At the r2SCAN ΔSCF on r2SCAN+rVV10 geometries level, a surface O atom (bonded to 2 Zn, and to Al of the adsorbate; 0.2 Å below the adsorbate-free surface's top heavy atom) beside the adsorbed product of the step O-AlCl2* + H2O → O-AlCl(OH)* + HCl (earlier: AlCl3 monomer binds at O-H and loses Cl as HCl) on InGaZnO4 (amorphous, 6.9 surface OH per nm²) (θ = 0.86 nm⁻²) (remark: its lab check passed, but had no case like this; one small patch, and a learned potential made the glass; the surface is metastable, as it has a lower form; the product may have lower forms) shows a core-level O 1s binding energy (from the vacuum level of the adsorbate-free surface, calibrated to one measured line) of 534.78 eV, a core-level O 1s binding-energy shift (relative to the substrate's own line) of 0.24 eV, an initial-state part of the O 1s shift (relative to the substrate's own line) of -0.51 eV and a final-state (screening) part of the O 1s shift (relative to the substrate's own line) of 0.75 eV. According to r2SCAN+rVV10, the reaction [C2H3O2]* + HfCl4 → Cl* + [C2H3O2]HfCl3 at a full inhibitor layer of acetic acid (bound by AcOH + NH2* → C2H3O2* + NH3; 4.3 per nm²), less one molecule per cell, on amorphous Si3N4 surface with 4.3 NH2 nm⁻² and 4.3 NH nm⁻² (A = 1.16 nm² per cell) (remark: one patch of a glass that a learned potential made; the slab has a lower form) has a Bader charge of the reacting Si atom at the transition state of 3.10 e, a Bader charge of the reacting O atom at the transition state of -1.35 e, a Bader charge of the reacting Hf atom at the transition state of 2.51 e and a Bader charge of the reacting Cl atom at the transition state of -0.71 e. According to scalar-relativistic r2SCAN, an isolated pair of neutral Mn and Ru atoms (lowest electronic state found, spin-unrestricted) has an expectation value of S² (2 Å apart) of 5.41. According to LAK on r2SCAN geometries, an O atom (bonded to 4 In at 2.09 to 2.54 Å) in In-Ga-Zn oxide (amorphous, 3:1:2 metal atomic ratio) (defect-free, melt-quenched sample 7) (remark: such values missed their lab check; a learned potential made the glass; the sign means little, as η is near 1) has a quadrupole coupling C_Q of ¹⁷O of -2.65 MHz. According to rev-vdW-DF2 on r2SCAN+rVV10 geometries, one K atom on free-standing graphene with a hexavacancy (one ring removed) (remark: the same calculation in r2SCAN+rVV10 missed its lab check) has a binding energy (at its deepest site, against the free atom, positive if bound) of 3.34 eV, an energy relative to the free atom (at the transition state for passing through) of -3.21 eV, an energy relative to an adatom on the pristine sheet (at its deepest site) of -2.09 eV and an energy relative to an adatom on the pristine sheet (at the transition state for passing through) of -1.96 eV. At the PBEsol on rescaled r2SCAN geometries level, a free-standing 0.58 nm diameter [2-1-10] nanowire of Pd2Si (P-62m) (12 atoms per repeat, as Pd8Si4) (remark: partly reconstructed from the ideal cut) shows a density of states at the Fermi level (broadened, with the Fermi level inside its gap) of 0.691 states/(eV atom). At the r²SCAN level, As-site O next to As-site O (O_As–O_As) in ZB gallium arsenide (charge +2, atom: As with 4 Ga at 2.44 to 2.56 Å, 3.8 Å from the defect) shows a Bader charge of As (ground state) of -0.66 e and a change in the Bader charge of As (from the perfect crystal) of 0.01 e. At the non-spin-polarized r2SCAN+rVV10//rev-vdW-DF2 level, the formation of NH2* and CH* from CHNH2* on Al3Ta(110) (remark: the same calculation in rev-vdW-DF2 missed its lab check; these minima needn't be the lowest) shows a forward barrier from the local minimum just before the transition state of 0.727 eV and a reverse barrier from the local minimum just after the transition state of 1.788 eV. At the HSE level, a peroxide defect formed by hole self-trapping (charge state +2) in a-Ga2O3 (on atoms within a few Å of an O site at the top of the valence band, originally bonded to Ga at 1.78 Å, Ga at 1.78 Å) (remark: a learned potential made the glass; not checked against measurements, and a related check on crystals missed; a single hole may be bound too weakly; one site in one model) shows an effective correlation energy U of -0.93 eV. At the LDA level, La,Nb-codoped polar orthorhombic ZrO2 (Pca2₁) with 6.25% La and 6.25% Nb on the cation sites (fully relaxed at zero stress, one Zr28La2Nb2O64 special quasirandom structure, uniform switching path that exchanges the polar and spacer layers) (remark: the same calculation in r2SCAN+rVV10 missed its lab check; real films switch at far lower fields) shows an intrinsic coercive field from the path's steepest slope (forward) of 7.6 MV/cm and an intrinsic coercive field from the path's steepest slope (backward) of 8.6 MV/cm. According to LDA on r2SCAN+rVV10 geometries, N substituting for O at the 180° domain wall on (010) in ferroelectric orthorhombic (Pca2_1) HfO2 (tetragonal mode preserved across the wall, polar layers in registry, charge state -1, defect at (0.25, 0.75, 0.25) in the nonpolar parent cell, 3-fold coordinated O site, one defect per 53 Å² of wall) (remark: not checked against measurements; the wall is held partway through a step, so it depends on the defects' spacing; uncorrected for its images' field, which can attract the wall) has a binding energy to the wall (positive if they attract) of 0.265 eV. According to RPBE + harmonic transition-state theory on rescaled rev-vdW-DF2 geometries and vibrations, C diffusion into the Al/Ni-terminated NiAl(110) surface (carbon at 1.4 atoms per nm², moving from its lowest energy minimum at depths up to 2.15 Å to its lowest at depths of 2.15 to 4.3 Å) (remark: not checked against measurements; a whole plane shifted sideways, so it may depend on the slab's size) has a log10 of the rate constant in s⁻¹ (200 °C) of 3.7, a log10 of the rate constant in s⁻¹ (300 °C) of 5.4 and a log10 of the rate constant in s⁻¹ (400 °C) of 6.5. According to rev-vdW-DF2, AlBrCl3 adsorbed on Al-terminated γ-TiAl(110) (remark: this method missed its lab check) has a formation energy (against Al(s), HBr(g), HCl(g) and H2(g)) of -6.10 eV. At the transition-state theory on r2SCAN+rVV10 level, HfCl4 adsorbed on a full inhibitor layer of 1,2,4-triazole (bound by triazole → C2H3N3*; 3.8 per nm²), less one molecule per cell, on pristine Ru(0001) (A = 1.57 nm² per cell) (remark: not checked against measurements; with estimated vibrations) shows a Arrhenius activation energy of molecular desorption (250 °C) of 2.74 eV, a log10 of the prefactor of molecular desorption in s⁻¹ (250 °C) of 17.6, a log10 of the rate constant of molecular desorption in s⁻¹ (150 °C) of -15.1, a log10 of the rate constant of molecular desorption in s⁻¹ (250 °C) of -8.8 and a log10 of the rate constant of molecular desorption in s⁻¹ (350 °C) of -4.6. At the DD-PBE0 + transition-state theory with r2SCAN prefactors level, an O vacancy in amorphous In2O3 (180-atom sample no. 3) (remark: a learned potential made the glass; not checked against measurements) shows a log10 of the defect's diffusivity in cm²/s (charge +2, at 100 °C) of -17.3, a log10 of the defect's diffusivity in cm²/s (charge +2, at 200 °C) of -14.1, a log10 of the defect's diffusivity in cm²/s (charge +2, at 300 °C) of -12.0 and a log10 of the defect's diffusivity in cm²/s (charge +2, at 400 °C) of -10.5. At the r2SCAN+rVV10 level, the reaction SiCl2* → SiCl* + Cl* (decomposition of an adsorbed fragment; the group's Cl moves to a surface Ge atom that is bonded to its site) bridging neighbouring atoms of two dimers in one row (Ge and Ge) on Ge-terminated Si(001)-(2×1), clean apart from the reaction site, with Ge as the top atomic layer (A = 2.36 nm² per surface cell) (remark: the reference surface relaxed to a lower form) shows a Cl-Ge distance at the transition state (a bond that the reaction forms) of 2.31 Å, a Si-Cl distance at the transition state (a bond that the reaction breaks) of 2.92 Å and a lower bound on the transition state's imaginary frequency of 106 cm-1. According to r2SCAN+rVV10 on rescaled rev-vdW-DF2 geometries, Hf replacing one Ni atom at a depth of 0.7 Å in Ni-terminated δ-Ni2Si(100) (axis convention b < a < c) (remark: the same calculation in rev-vdW-DF2 missed its lab check on pure metals; reference state: a whole plane shifted sideways, so it may depend on the slab's size) has a segregation energy (from the like site 3.8 Å deep, negative if this site is favored) of -0.58 eV. According to r²SCAN, a Ga atom (bonded to 5 O; 3.28 Å from the defect) at interstitial H (charge +1; as a hydroxyl; nearest metals Ga at 2.4 Å, Ga at 2.4 Å, Ga at 2.7 Å, Ga at 2.8 Å and Ga at 3.0 Å) in amorphous In-Ga oxide (In:Ga = 1:2) (remark: not checked against measurements; a learned potential made the glass; includes a lasting rearrangement of the glass; without the cell's charged background, about 0.2 eV higher per unit of positive charge; with the core hole its sign may differ) has an initial-state Ga 1s binding-energy shift (relative to its element's mean in the defect-free film) of 0.25 eV and an initial-state Ga 1s binding-energy shift (relative to the same atom without the defect) of 0.09 eV. According to HSE, the nitrogen-on-oxygen substitutional defect in amorphous indium-gallium-zinc oxide (In:Ga:Zn molar ratio of 1:1:4) (at the oxygen site bound to zinc at 1.97 and 1.97 Å and to indium at 2.08 and 2.48 Å prior to defect formation) (remark: a learned potential made the glass; not checked against measurements, and a related check on crystals missed; one site in one model) has a transition level above valence band (+1/-1) of 1.67 eV. At the r2SCAN + T-matrix and Boltzmann transport level, Sb-site N (N_Sb) in aluminum antimonide (No. 216) (uncharged) (remark: this method missed its lab check) shows a lattice thermal conductivity at 300 K (1e17 defects/cm³) of 62.5 W/(m K), a lattice thermal conductivity at 300 K (1e18 defects/cm³) of 60.2 W/(m K), a lattice thermal conductivity at 300 K (1e19 defects/cm³) of 47.6 W/(m K), a lattice thermal conductivity at 300 K (1e20 defects/cm³) of 25.3 W/(m K) and a lattice thermal conductivity at 300 K (1e21 defects/cm³) of 9.76 W/(m K). At the LAK level, Ni2CaGe2 (No. 139) (crystal structure from r2SCAN) shows a ballistic conductance per area (across the (001) plane) of 0.632 ×10¹⁵ S/m², a ballistic conductance per area (across the (100) plane) of 0.800 ×10¹⁵ S/m², a ballistic conductance per area (across the (110) plane) of 0.774 ×10¹⁵ S/m², a ballistic conductance per area (across the (101) plane) of 0.803 ×10¹⁵ S/m² and a ballistic conductance per area (across the (111) plane) of 0.785 ×10¹⁵ S/m². According to ωB97M-V//ωB97X-D3(BJ), gaseous FeCp(NH2) (name: amido(cyclopentadienyl)iron) (remark: a structure keeps a stray imaginary mode; spin-contaminated) has a change in the cation's energy on relaxing from the neutral's geometry of -0.19 eV. At the PBEsol on HSE06 geometries level, the model's 40 As atoms bonded to two Ga and two In in the In0.5Ga0.5As in a stack of commensurately strained In0.5Al0.5As on (001) In0.5Ga0.5As (remark: atoms' shifts narrowly missed their lab check; one small model of the interface; the alloy is an ordered stand-in) shows a mean initial-state As 3d binding-energy shift (relative to the mean line inside the In0.5Ga0.5As) of 0.00 eV, a lowest initial-state As 3d binding-energy shift (relative to the mean line inside the In0.5Ga0.5As) of 0.00 eV and a highest initial-state As 3d binding-energy shift (relative to the mean line inside the In0.5Ga0.5As) of 0.00 eV. At the r2SCAN+rVV10 level, adsorbed atomic chlorine on the pristine β-Mo2N(001) surface (θ = 0.69 nm⁻²) (remark: the surface is metastable, as it has a lower form; a bond of the surface opens) shows a shortest bond from adsorbate Cl to surface Mo of 2.55 Å.